With RPBE ΔSCF on r2SCAN+rVV10 geometries, we obtain for a surface Ta atom (bonded to 10 Ta, and to O of the adsorbate; 0.1 Å above the adsorbate-free surface's top heavy atom; one of 3 alike) beside adsorbed atomic O on bare Ta(110) (coverage 0.81 per nm²) a Ta 4f7/2 core-level binding energy (CLBE, Fermi-level reference, aligned to one measured peak) of 22.32 eV and a Ta 4f7/2 BE shift from the substrate signal of 0.75 eV. Calculations on Mg on Al's site next to Si on Al's site in theta-Al2O3 [C2/m] (charge -1, spin 1/2, on the Al site with 4 O at a mean 1.77 Å and the Al site with 6 O at a mean 1.93 Å, about C1 symmetry) with PBEsol on HSE06 geometries (remark: this charge is never the stable one) yield a net unpaired spin on all aluminum atoms combined of 0.23 electrons, a net unpaired spin on all magnesium atoms combined of 0.00 electrons, a net unpaired spin on all oxygen atoms combined of 0.43 electrons and a net unpaired spin on all silicon atoms combined of 0.33 electrons. With r2SCAN on HSE06 geometries, we obtain for Fe on Si's site in zinc-blende SiGe [F-43m] (an ordered alloy, charge -2, spin 2, about Td symmetry, nucleus: Si with 4 Ge at 2.39 to 2.41 Å, 7.87 Å from the atom with the most spin, mean of 12 alike) an atomic spin population (Voronoi partitioning) of 0.002 electrons. With r²SCAN, we obtain for Zr diffusing by the vacancy mechanism in Ta2N [P-31m, #162] (substitutional on the Ta site, paired with a Ta vacancy, chemical potentials limited by the elemental phases or spontaneous vacancy formation, competing compounds neglected) (remark: this method missed its lab check; diffusion in real samples may be far faster) an activation energy of diffusion with equilibrium vacancies, Ta-rich of 6.17 eV and an activation energy of diffusion with equilibrium vacancies, N-rich of 4.63 eV. Calculations on B on Al's site next to Y on Al's site in wurtzite AlN [P63mc] (charge -1, Cs symmetry) with HSE06 at r2SCAN's lattice yield a minimum B-N bond distance at the defect site of 1.519 angstrom. Calculations on O3 on Ru(10-15) + 1.2 chd/nm² precoverage (1.69 nm² cell, chd: 1,3-cyclohexadiene) with rev-vdW-DF2 (remark: includes a transfer of charge that depends on the cell, and is probably overstated; an adsorbed state may be short-lived; only a state on top of the layer, and a chemisorbed one may have been missed; it may split as it lands) yield a net atoms-in-molecules (AIM) charge of the adsorbate of -0.40 e, an adsorption-induced work function change of 0.87 eV and a top harmonic vibrational frequency of the adsorbed species of 1055 1/cm. Calculations on gaseous MgCp(NEt2) (name: (cyclopentadienyl)(diethylamido)magnesium) with G0W0@ωB97X-D3(BJ)//ωB97X-D3(BJ) (remark: not checked against measurements) yield a binding energy of the occupied level numbered 2 from the HOMO, degenerate sets counted once of 8.9 eV, a binding energy of the occupied level numbered 3 from the HOMO, degenerate sets counted once of 10.4 eV, a binding energy of the occupied level numbered 4 from the HOMO, degenerate sets counted once of 11.7 eV, a binding energy of the occupied level numbered 5 from the HOMO, degenerate sets counted once of 12.0 eV, a binding energy of the occupied level numbered 6 from the HOMO, degenerate sets counted once of 12.8 eV and a binding energy of the occupied level numbered 7 from the HOMO, degenerate sets counted once of 13.0 eV. Calculations on the reaction HF* → F* + H* on Si-terminated Mo3Si(110) precovered with 17.7 F per nm² (1.35 nm² cell) with RPBE//rev-vdW-DF2 (remark: the barrier may be too high, as the path starts above the reactants' lowest state; the surface itself rearranges; the layer rearranges into a higher form than its reference, and a lower one may exist) yield an E_TS relative to the gas-phase reactant of 2.42 eV and a change in apparent activation energy relative to the clean surface, both measured from the gas phase of 1.94 eV. With HSE06, we obtain for a Bi dopant on a Ca site in fluorite CaF2 (atoms exchanged with reservoirs of the pure elements) (remark: not checked against measurements) a defect formation energy ΔH_D,q (q = -2, E_F = E_V) of 22.72 eV and a defect formation energy ΔH_D,q (q = -3, E_F = E_V) of 30.83 eV. With transition-state theory on r2SCAN+rVV10, we obtain for the reaction In(CH3)2* → InCH3* + CH3* (decomposition of an adsorbed fragment; the group's CH3 moves to a surface Ga atom that is three or more bonds from its site, and its In atom bonds to a surface Ga atom that is bonded to its site) at two bonded surface atoms (Ga-CH3 and Sb-In(CH3)2) on otherwise unpassivated GaSb(110) surface (slab model with a 1.58 nm² lateral cell) (remark: this method missed its lab check on barriers; the surface rearranged as it relaxed) a log10 of the rate constant in s⁻¹ at 400 °C of 4.9, a log10 of the rate constant in s⁻¹ at 550 °C of 6.5 and a log10 of the rate constant in s⁻¹ at 700 °C of 7.7. Calculations on a single Na adatom on Ir(100) with r2SCAN+rVV10 yield a d_min(adatom–Ir) at the saddle point of the lowest-energy hopping path of 2.92 angstrom, an adatom z coordinate at the saddle point of the easiest hop, with the clean surface's topmost atom at z = 0 of 2.57 angstrom, a Bader partial charge at the lowest-barrier hop's transition state of 0.87 e and an adatom spin moment magnitude (Hirshfeld) at the lowest-barrier hopping saddle point of 0.00 Bohr magnetons. With PBEsol, we obtain for randomly placed S atoms on Rh sites in Rh [Fm-3m] (12.0 per 100 lattice sites) (remark: many defects may have changed form on relaxing; not fully relaxed) a smallest nearest-neighbour separation between sulfur atoms of 2.98 angstrom, a d_min(S–Rh) of 2.24 angstrom and a smallest nearest-neighbour separation between rhodium atoms of 2.48 angstrom. With PBEsol ΔSCF on r2SCAN+rVV10 geometries, we obtain for a surface C atom (bonded to 3 H, and to C of the adsorbate; 1.2 Å above the adsorbate-free surface's top heavy atom) beside reacted acetone (turned into C4H9O (with CH3 from the slab, on Si)) on amorphous SiO2 slab with 2.1 –OSiMe3/nm² and 2.1 OH/nm² on its surface (surface coverage 0.69 nm⁻²) (remark: its lab check passed, but had no case like this; one small patch, and a learned potential made the glass; the surface is metastable, as it has a lower form; other products may be lower) a C 1s binding energy (referenced to the vacuum level of the adsorbate-free surface, calibrated to one measured line) of 289.48 eV. Calculations on an ordered monolayer of the carboxylic acid C7H6O2 (R-COOH → RCOO* + H*, R = phenyl, H* on a surface anion) on bare GaN(10-10) (3.04 molecules per nm², 1 per cell) with optB88-vdW on rev-vdW-DF2 geometries (remark: not checked against measurements) yield a SAM formation energy per molecule vs the unfunctionalized surface and gas-phase precursor (negative if exothermic) of -3.96 eV. Calculations on a free-standing Hf0.5Zr0.5O2 slab (parent phase: tetragonal P42/nmc, orientation: (112), cation layers: 8) (orientation referred to a 3.6 Å × 3.6 Å × 5.2 Å cell, cation planes alternately Hf and Zr, 1 surface O per 37 Å² on each face replaced with 2 F apiece) with HSE06 on r2SCAN+rVV10 geometries (remark: not checked against measurements; it may have no barrier to the lower form; rough, as the bare film leaves this phase; only metastable) yield a surface reaction energy for HF on the bare film, per O swapped for 2 F with H2O eliminated (negative if downhill) of -2.728 eV. With binary-encounter-Bethe (BEB) theory on G0W0 levels//ωB97X-D3(BJ), we obtain for gaseous CF2BrCF2Br (name: 1,2-dibromotetrafluoroethane) (remark: not checked against measurements) a rate coefficient for ionization by electron impact (Maxwell–Boltzmann distribution, k_BT_e = 2 eV) of 2e-16 m³/s, a rate coefficient for ionization by electron impact (Maxwell–Boltzmann distribution, k_BT_e = 3 eV) of 2e-15 m³/s, a rate coefficient for ionization by electron impact (Maxwell–Boltzmann distribution, k_BT_e = 5 eV) of 1.5e-14 m³/s and a rate coefficient for ionization by electron impact (Maxwell–Boltzmann distribution, k_BT_e = 10 eV) of 8.8e-14 m³/s. With PBEsol, we obtain for (Y, P) co-doped rutile TiO2 with 1 Y and 1 P on Ti sites in 16 formula units (energetically most favorable arrangement found, stress-free (P1), referred to the ideal rutile cell with a ≤ b) (remark: the same calculation in PBEsol on the r2SCAN+rVV10 structure missed its lab check; the rutile cell can't hold a distortion that may lower it) an ε_∞,aa of 6.18, an optical dielectric constant along the b axis of 6.25 and an ε^∞_cc of 7.43. With PBEsol, we obtain for rutile TiO2 with 1 Lu for Ti and 1 F for O in 16 formula units (lowest arrangement found, stress-free, space group Cm, the ideal rutile cell's axes a ≤ b) (remark: not checked against measurements; the rutile cell can't hold a distortion that may lower it; undoped rutile TiO2 comes out much too soft; includes local shifts around the defects) an average a-axis polar displacement of titanium atoms of 0.017 angstrom, an average polar displacement of Ti along b of 0.017 angstrom and an average polar shift of Ti in the c direction of 0.007 angstrom. With PBE0-D3(BJ)//ωB97X-D3(BJ), we obtain for gaseous Pt(NH2)(acac) (name: (acetylacetonato)(amido)platinum) (remark: not checked against measurements) a vertical ionisation energy (VIE) of 7.74 eV, an adiabatic ionization energy of 7.40 eV, a vertical electron affinity of 0.29 eV, an AEA of 0.96 eV and a vertical detachment energy (VDE) of the anion of 1.94 eV. Calculations on an O vacancy holding one H (charge 0; as H on metal; the missing O was bonded to 2 Ga and 1 Zn; nearest metals Ga at 1.7 Å, Zn at 2.0 Å, Ga at 2.3 Å, Zn at 3.0 Å and Zn at 3.4 Å) in low-density a-InGaZnO4 (ρ = 5.24 g/cm³) with HSE06 (remark: not checked against measurements; a learned potential made the glass; it may ionize in a larger cell) yield a relative energy E_rel (zero at the mean of the two neighboring charge states, positive for a never-stable form) of 0.91 eV. With r2SCAN with semicore states, we obtain for an O atom (bonded to 1 In and 2 Zn at 1.89 to 2.04 Å) in amorphous In-Ga-Zn oxide (In:Ga:Zn = 1:3:2) (defect-free, quenched sample 8) (remark: such values missed their lab check; a learned potential made the glass) a ¹⁷O C_Q of 5.56 MHz. With HSE06 ΔSCF, we obtain for an O atom (bonded to 2 Si at 1.61 to 1.63 Å with an angle of 149°; 2.2 Å from the defect's centre; at the Si0.75Ge0.25/SiO2 interface at the channel's lower face) at a Si dangling bond (backed by two Ge and one O) with added Br (charge 0; 0.6 Å into the amorphous SiO2 from the Si0.75Ge0.25/SiO2 interface at the channel's lower face) in a stack of HfO2/SiO2 on Si0.75Ge0.25(001) strained to Si (remark: atoms' shifts narrowly missed their lab check; one small model of the interface; the alloy is an ordered stand-in) a ΔBE of O 1s (reference: mean line inside the a-SiO2 on top of the channel, defect absent) of -1.13 eV. With r2SCAN+rVV10, we obtain for a Si atom (bonded to 4 F, and to O of the surface) of intact adsorbed SiF4 on hydroxylated m-HfO2(001) slab with 7.6 bridge-bonded OH per nm² of surface (surface coverage 0.95 nm⁻²) a smallest bonded Si–F distance of 1.59 angstrom, a length of the longest silicon–fluorine bond of 1.82 angstrom, a bond length between adsorbate Si and surface O of 1.69 angstrom and a height h above the top non-H atom of the adsorbate-free slab of 1.4 angstrom. With LDA, we obtain for tetragonal (P42/nmc) ZrO2 with Zn on 3.12% of the cation sites and compensating vacancies on 1.56% of the O sites (clamped to the polar phase's (111) plane at +2% biaxial strain, in its own lowest orientation, one quasi-random Zr31ZnO63 cell) (remark: the same calculation in r2SCAN+rVV10 missed its lab check; the tetragonal cell is distorted, and is tetragonal only on average) a ΔE relative to the polar Pca2_1 film of -8.8 meV per formula unit. With binary-encounter-Bethe (BEB) theory on Hartree-Fock orbitals with an ωB97M-V threshold, we obtain for gaseous PtCl2(PMe3) (name: dichloro(trimethylphosphine)platinum) (remark: not checked against measurements) a maximum total electron ionization cross section σ_max of 23.6 Å² and an energy of the electron-impact ionisation cross-section maximum of 74 eV. Calculations on a free-standing La2O3 (0001) thin film of 6 cation layers (hexagonal, P-3m1) (indexing cell 3.9 × 3.9 × 6.1 Å, 2×2 surface supercell, bare faces, 1 Sc-for-La substitution per 53 Å² cell, centrally placed dopants) with LDA on r2SCAN+rVV10 geometries (remark: not checked against measurements) yield a solution energy (taking up bixbyite Sc2O3 and giving off hexagonal La2O3) of 1.098 eV per Sc and an absolute difference in vacuum-level step between the doped and undoped films of 0.45 eV. Calculations on a free-standing 1.1 nm thick (001) film of ZrSi2 [Cmcm] (6 atomic layers, 300 K, current along [1-10]) with RPBE on rescaled r2SCAN geometries (remark: not checked against measurements) yield a ballistic Landauer conductance per unit width at μ − E_F = -0.2 eV of 5.12 G₀/nm, a ballistic Landauer conductance per unit width at μ − E_F = -0.1 eV of 4.57 G₀/nm, a ballistic Landauer conductance per unit width at μ − E_F = +0.1 eV of 4.04 G₀/nm and a ballistic Landauer conductance per unit width at μ − E_F = +0.2 eV of 3.38 G₀/nm. Calculations on the recoil ejection of S from the surface of GaAs(100)-(2×2), ending in As-S pairs (S pushed directly away from the surface along its normal, 2 S-Ga and 1 S-As bonds holding it, 0.35 Å beneath the uppermost atom, 1.28 nm² cell at 0 K) with r²SCAN (remark: not checked against measurements) yield a vertical dissociation energy for removing a neutral sulfur atom at fixed geometry of 5.91 eV. Calculations on Sb on Si's site next to Te on Si's site in diamond cubic Si [Fd-3m] (in its lowest form at each charge) with DD-r2SCAN yield a defect relaxation volume for q = 0 of 22.4 Å³, a slope of the defect formation energy versus biaxial strain in the (001) plane (tensile positive) for charge state 0 of -175 meV/%, a dE_f/dε for uniaxial stress ∥ [110] (ε > 0 in tension, q = 0, min. over orientations) of -98 meV/% and a strain derivative of the defect formation energy for uniaxial stress along [110] (tensile strain positive), charge state 0, maximum over defect orientations of -66 meV/%. With PBE0-D3(BJ)//ωB97X-D3(BJ), we obtain for the gas-phase silylation TaH3Cp2 + Si2H6 → TaH2(SiH3)Cp2 + SiH4 (remark: not checked against measurements) a heat of reaction ΔH at 298 K of -40.0 kJ/mol. Calculations on thermal atomic layer deposition of copper on the Cu(111) surface using [Cu(iPr-amd)]2 followed by O3 (doses: 10 Pa for 2 s then 100 Pa for 10 s, with 5 s purges, iPr-amd: N,N'-diisopropylacetamidinate) with a mean-field microkinetic model on RPBE//rev-vdW-DF2 (worse than guessing on published processes) (remark: this model missed its lab check; the growth of metal is probably false, as such processes give oxides; the precursor already loosens a ligand as it lands; the model has no sink for the precursor's carbon, so any that stays limits growth; saturation is unsure, as dense layers rebuild the surface; no growth of Cu, with solid Cu2O favoured; that may be false, as this functional puts deposition too far uphill) yield a net growth per cycle (GPC) of Cu at 300 °C of 0.00 atoms/nm². With HISS, we obtain for near-interface V_O in a HfO2/SiO2/Si(001) heterostructure (d = 0.8 Å into a-SiO2 from the second SiO2–HfO2 interface (#3), site coordinated by 2 Hf and 1 Si) (remark: one site in one model; the defect moves or rebonds away from this site; not converged with the cell's size; the same calculation in HSE06 missed its lab check) a Fermi energy relative to the Si VBM at which charge states +2 and 0 are equally stable of 0.03 eV.